First-principles data

We ran HSE06 ΔSCF on r²SCAN geometries on a Zn atom (neighbours O at 1.91, 1.96 and 2.07 Å; H at 1.59 Å; nearest metal Zn at 2.85 Å; 1.59 Å from the defect) at an O vacancy holding one H (charge -1; as H on metal; the missing O was bonded to 1 Ga and 2 Zn; nearest metals Zn at 1.6 Å, Ga at 1.7 Å, Zn at 2.1 Å, Zn at 2.8 Å and Zn at 3.7 Å) in amorphous InGaZnO4 of low density (5.24 g/cm³) (remark: not checked against measurements; a learned potential made the glass; it may ionize in a larger cell; metals trap two of the electrons, and in HSE06 such forms are almost never as stable as charge +1; without the cell's charged background, about 0.2 eV higher per unit of positive charge) and found that its core-level Zn 2p binding-energy shift (relative to its element's mean in the defect-free film) is -0.25 eV. When a Zn atom (with a share of the trapped electrons; neighbours O at 1.99, 2.08 and 2.16 Å; nearest metal Ga at 2.52 Å; 1.64 Å from the defect) at an O vacancy (charge 0; the missing O was bonded to 1 In, 1 Ga and 1 Zn; nearest metals Ga at 1.4 Å, Zn at 1.6 Å, In at 2.4 Å, Ga at 3.1 Å and In at 3.4 Å) in amorphous In-Ga-Zn oxide (In:Ga:Zn = 1:3:2) is calculated with HSE06 ΔSCF on r²SCAN geometries (remark: not checked against measurements; a learned potential made the glass), the core-level Zn 2p binding-energy shift (relative to its element's mean in the defect-free film) is -0.17 eV. When Li on Zn's site in wurtzite ZnO [P63mc] (charge -1, atom: Zn with 4 O at 1.93 to 2.01 Å, 3.2 Å from the defect) is calculated with HSE06 ΔSCF on r²SCAN geometries (remark: such values missed their lab check, which had only other elements), the core-level Zn 2p binding-energy shift (relative to the perfect crystal) is -0.53 eV. We ran HSE06 ΔSCF on r²SCAN geometries on a Zn atom (neighbours O at 1.97, 2.03, 2.03 and 2.09 Å; nearest metal In at 2.90 Å; 2.15 Å from the defect) at an O vacancy (charge +2; the missing O was bonded to 1 Ga and 3 Zn; nearest metals Ga at 2.1 Å, Zn at 2.2 Å, Zn at 2.3 Å, Zn at 2.7 Å and Zn at 3.2 Å) in amorphous 2:1:2 indium-gallium-zinc oxide (remark: not checked against measurements; a learned potential made the glass; includes a lasting rearrangement of the glass; without the cell's charged background, about 0.2 eV higher per unit of positive charge) and found that its core-level Zn 2p binding-energy shift (relative to its element's mean in the defect-free film) is 0.36 eV. When a Zn atom (neighbours O at 1.87, 1.93, 2.04 and 2.14 Å; nearest metal Ga at 2.83 Å; 2.54 Å from the defect) at an O vacancy (charge +2; the missing O was bonded to 1 Ga and 2 Zn; nearest metals Zn at 2.1 Å, Ga at 2.5 Å, Zn at 2.5 Å, Ga at 2.6 Å and Ga at 3.7 Å) in Ga-Zn-O in the amorphous phase (Ga:Zn at. ratio 1:2) is calculated with LAK ΔSCF on r²SCAN geometries (remark: not checked against measurements; a learned potential made the glass; without the cell's charged background, about 0.2 eV higher per unit of positive charge), the core-level Zn 2p binding-energy shift (relative to its element's mean in the defect-free film) is 0.54 eV. We ran r²SCAN ΔSCF on a Zn atom (with a share of the trapped electrons; neighbours O at 1.96, 2.02 and 2.13 Å; nearest metal Zn at 2.54 Å; 1.44 Å from the defect) at an O vacancy (charge 0; the missing O was bonded to 1 In and 3 Zn; nearest metals Zn at 1.4 Å, Zn at 1.8 Å, In at 2.0 Å, Zn at 2.5 Å and Zn at 3.1 Å) in In-Zn-O in the amorphous phase (In:Zn at. ratio 1:3) (remark: not checked against measurements; a learned potential made the glass; the structure isn't a minimum in HSE06) and found that its core-level Zn 2p binding-energy shift (relative to its element's mean in the defect-free film) is 0.02 eV. When a Zn atom (neighbours O at 1.94, 1.99 and 2.01 Å; H at 1.67 Å; nearest metal Zn at 2.76 Å; 1.67 Å from the defect) at interstitial H (charge -1; as H on metal; nearest metals Zn at 1.7 Å, Zn at 1.7 Å, In at 2.8 Å, Ga at 3.0 Å and Zn at 3.4 Å) in amorphous In-Ga-Zn oxide (In:Ga:Zn = 1:1:4) is calculated with HSE06 ΔSCF on r²SCAN geometries (remark: not checked against measurements; a learned potential made the glass; usually not the lowest form at this charge; without the cell's charged background, about 0.2 eV higher per unit of positive charge), the core-level Zn 2p binding-energy shift (relative to its element's mean in the defect-free film) is 0.01 eV. When a Zn atom (neighbours O at 1.88, 1.90 and 1.90 Å; nearest metal Zn at 2.90 Å; 2.54 Å from the defect) at an O vacancy (charge +2; the missing O was bonded to 2 In and 2 Zn; nearest metals In at 2.4 Å, Zn at 2.5 Å, Zn at 2.5 Å, In at 2.7 Å and Zn at 3.0 Å) in amorphous In-Ga-Zn oxide (In:Ga:Zn = 5:1:3) is calculated with r²SCAN ΔSCF (remark: not checked against measurements; a learned potential made the glass; without the cell's charged background, about 0.2 eV higher per unit of positive charge), the core-level Zn 2p binding-energy shift (relative to its element's mean in the defect-free film) is 0.83 eV. When the Zn_Si-B_Si complex in Si (charge -1, atom: Zn with 3 Si at 2.33 Å and 1 B at 2.98 Å, part of the defect) is calculated with PBEsol ΔSCF on r²SCAN geometries (remark: such values missed their lab check, which had only other elements; one k-point can split like atoms by about 0.3 eV; less sure, as charge may have moved towards the hole), the core-level Zn 2p binding-energy shift (relative to Zn on Si's site at charge -2) is 0.68 eV. When a Zn atom (with a share of the trapped electrons; neighbours O at 1.93, 1.94 and 2.04 Å; nearest metal In at 2.82 Å; 1.92 Å from the defect) at an O vacancy (charge 0; the missing O was bonded to 3 In and 1 Zn; nearest metals Zn at 1.9 Å, In at 2.1 Å, In at 2.2 Å, In at 2.7 Å and Zn at 3.3 Å) in In-Zn-O in the amorphous phase (In:Zn at. ratio 1:1) is calculated with LAK ΔSCF on r²SCAN geometries (remark: not checked against measurements; a learned potential made the glass; the structure isn't a minimum in HSE06; it may ionize in a larger cell), the core-level Zn 2p binding-energy shift (relative to its element's mean in the defect-free film) is -0.26 eV. We ran LAK ΔSCF on r²SCAN geometries on a Zn atom (neighbours O at 1.90, 1.98, 1.98 and 1.99 Å; nearest metal In at 3.01 Å; 2.33 Å from the defect) at interstitial H (charge +1; as a hydroxyl; nearest metals Zn at 2.3 Å, In at 2.6 Å, In at 2.8 Å, Ga at 2.8 Å and Zn at 3.3 Å) in amorphous 1:1:2 indium-gallium-zinc oxide (remark: not checked against measurements; a learned potential made the glass; without the cell's charged background, about 0.2 eV higher per unit of positive charge) and found that its core-level Zn 2p binding-energy shift (relative to its element's mean in the defect-free film) is 0.47 eV. When a Zn atom (neighbours O at 1.92, 1.97, 2.10 and 2.35 Å; H at 1.64 Å; nearest metal Zn at 2.78 Å; 1.64 Å from the defect) at an O vacancy holding two H (charge 0; as two H on metals; the missing O was bonded to 1 In and 3 Zn; nearest metals Zn at 1.9 Å, Zn at 1.9 Å, In at 2.1 Å, Zn at 2.2 Å and In at 3.6 Å) in amorphous 5:1:6 indium-gallium-zinc oxide is calculated with r²SCAN ΔSCF (remark: not checked against measurements; a learned potential made the glass), the core-level Zn 2p binding-energy shift (relative to its element's mean in the defect-free film) is -0.03 eV. When a Zn atom (bonded to 1 H at 1.69 Å and 3 O at 1.92 to 1.98 Å; bonded to the added H; 1.4 Å into the amorphous InGaZn4O7 from the interface) at an O vacancy with added 2 H (charge +2; 1.4 Å into the amorphous Al2O3 from the interface) in a stack of a-Al2O3/a-InGaZn4O7 stack is calculated with r²SCAN ΔSCF on HSE06 geometries (remark: atoms' shifts narrowly missed their lab check; one small model of the interface; includes a wider rearrangement of the stack), the core-level Zn 2p binding-energy shift (relative to the same atom without the defect) is 0.49 eV. We ran r²SCAN ΔSCF on a Zn atom (with a share of the trapped electrons; neighbours O at 1.91 and 1.93 Å; nearest metal In at 2.57 Å; 4.62 Å from the defect) at interstitial H (charge -1; as a hydroxyl; nearest metals In at 2.6 Å, Ga at 2.6 Å, Ga at 2.8 Å, In at 2.8 Å and In at 3.1 Å) in amorphous In-Ga-Zn oxide (In:Ga:Zn = 10:1:1) (remark: not checked against measurements; a learned potential made the glass; it may ionize in a larger cell; metals trap two of the electrons, and in HSE06 such forms are almost never as stable as charge +1; includes a lasting rearrangement of the glass; without the cell's charged background, about 0.2 eV higher per unit of positive charge) and found that its core-level Zn 2p binding-energy shift (relative to its element's mean in the defect-free film) is 0.60 eV. When a Zn atom (neighbours O at 1.91, 1.95 and 2.00 Å; H at 1.70 Å; nearest metal Ga at 2.85 Å; 1.7 Å from the defect) at an O vacancy holding one H (charge +1; as H on metal; the missing O was bonded to 1 Ga and 3 Zn; nearest metals Zn at 1.7 Å, Zn at 1.9 Å, Zn at 2.1 Å, Ga at 2.7 Å and In at 3.5 Å) in amorphous 1:2:1 indium-gallium-zinc oxide is calculated with HSE06 ΔSCF on r²SCAN geometries (remark: not checked against measurements; a learned potential made the glass; without the cell's charged background, about 0.2 eV higher per unit of positive charge), the core-level Zn 2p binding-energy shift (relative to its element's mean in the defect-free film) is 0.32 eV. When a Zn atom (with a share of the trapped electrons; neighbours O at 1.99, 2.00 and 2.08 Å; nearest metal Ga at 2.39 Å; 1.59 Å from the defect) at an O vacancy (charge 0; the missing O was bonded to 1 Ga and 2 Zn; nearest metals Ga at 1.4 Å, Zn at 1.6 Å, Zn at 2.2 Å, Ga at 3.1 Å and Ga at 3.5 Å) in Ga-Zn-O in the amorphous phase (Ga:Zn at. ratio 1:1) is calculated with HSE06 ΔSCF on r²SCAN geometries (remark: not checked against measurements; a learned potential made the glass), the core-level Zn 2p binding-energy shift (relative to its element's mean in the defect-free film) is -0.26 eV.